Calculated properties

RbCuMoS4 [I-4] was studied in DFT (r2SCAN), where its formation energy per atom equals -0.87 eV per atom.
Within r2SCANh, RbNaHfO3 [Cmcm] is found to have a formation energy per atom of -2.55 eV per atom.
LiBeBO3 [Cc] was studied in DFT (r2SCAN), where its formation energy per atom equals -2.70 eV per atom.
TiCuGe [Pnma] was studied in r2SCAN+rVV10, where its formation energy per atom equals -0.48 eV per atom.